Simulation summary

Crystal & Space group & Case & Method & Result & lab value \\
\hline
trigonal GeInSe$_{3}$ & P$\bar{3}$1m & - & Boltzmann equation in r²SCAN+rVV10 & ratio of coherence conductivity κ$_{c}$ to total lattice thermal conductivity κ$_{L}$ at room temperature (BTE with the r2SCAN functional) 3.65 %; max-to-min anisotropy ratio of the phonon thermal conductivity at room temperature from r²SCAN BTE calculations 3.55; lowest directional κ$_{L}$ at room temperature (r2SCAN, phonon BTE) 1.29 W m-1 K-1; average frequency-normalised phonon linewidth at room temperature (Boltzmann transport, r2SCAN) 1.89 %; directionally averaged lattice thermal conductivity κ$_{L}$ at room temperature from the r2SCAN phonon BTE 3.47 W m-1 K-1 & - \\
monoclinic GaK$_{3}$O$_{3}$ & C2/m & - & HSE & calculated VBM–CBM gap 4.33 eV & - \\
Rh2TeO6 & Pnnm & - & r²SCAN+U & κ$_{L}$ along a at room temperature (BTE, r2SCAN+U) 27.79 W m-1 K-1; b-axis lattice thermal conductivity κ$_{l}$ at room temperature from Boltzmann transport theory at the r²SCAN+U level 33.04 W m-1 K-1; κ$_{L}$ along c at room temperature (r2SCAN+U, phonon BTE) 41.44 W m-1 K-1; lattice thermal conductivity along the most conductive direction at room temperature (BTE, r2SCAN+U) 41.44 W m-1 K-1; MFP above which phonons contribute half of κ$_{L}$ at room temperature from the Boltzmann transport equation with r²SCAN+U 87.8 nm; orientation-averaged κ$_{ph}$ at room temperature with all elements monoisotopic (Boltzmann transport, r2SCAN with a Hubbard U correction) 34.70 W m-1 K-1 & - \\
tetragonal Cd$_{2}$SSe & I$\bar{4}$2d & - & r²SCAN & magnetic moment per atom 0.00 μB per atom & - \\
monoclinic AgInMgTe$_{3}$ & Cm & - & r²SCAN & r2SCAN high-frequency relative permittivity 7.56 & - \\
rhombohedral AgDyO$_{2}$ & R$\bar{3}$m & temperature: 300, mass of: Dy, mass: 45.0 & Boltzmann equation in r²SCAN, with Dy's mass set to 45 & directionally averaged κ$_{L}$ at room temperature from the r2SCAN phonon BTE with one element's mass altered 16.54 W m-1 K-1; maximum directional κ$_{L}$ at room temperature from the r2SCAN phonon Boltzmann transport equation with one element's mass modified 18.72 W m-1 K-1; lattice thermal conductivity along the least conductive direction at room temperature (BTE, r2SCAN, one element's atomic mass modified) 15.45 W m-1 K-1; ratio of maximum to minimum directional lattice thermal conductivity at room temperature from the Boltzmann transport equation with r2SCAN and an altered atomic mass for one element 1.21; r2SCAN BTE isotope-pure κ$_{ph}$ at room temperature, averaged over directions, with one element assigned a different mass 16.66 W m-1 K-1; average phonon linewidth-to-frequency ratio at room temperature from the r2SCAN Boltzmann transport equation with the mass of one element modified 2.07 % & - \\
langasite-type Ge$_{2}$La$_{3}$O$_{14}$SbZn$_{3}$ (10$\bar{1}$0) & - & - & r²SCAN & IP 5.95 eV & - \\
AgRhS2 & R3m & - & r²SCAN+rVV10 & formation enthalpy -0.42 eV atom⁻¹ & - \\
orthorhombic ClNZn$_{2}$ & Pna2$_{1}$ & - & an optimally tuned hybrid (PBE-based) & SR exact-exchange weight from optimal tuning 22.8 %; spread of the Wannier function used for tuning 1.55 Å² & - \\
hexagonal Hf$_{2}$NZn & P6$_{3}$/mmc & - & r²SCAN & CIELAB a* − b* 5.2 & - \\
kotoite-type B$_{2}$Mn$_{3}$O$_{6}$ & - & - & HSE06, on the structure from r²SCAN+U, of the electrons alone, at long wavelengths & linear birefringence 0.031; refractive index 1.816 & refractive index 1.792 (jimboite, at 589 nm, least principal value) \\
Sc5AsSe5 & C2/m & (010) surface & r²SCAN+rVV10 & surface energy σ 0.64 J m⁻² & - \\